PbFCl-type PbFI by LDA -> computed band-gap energy 1.59 eV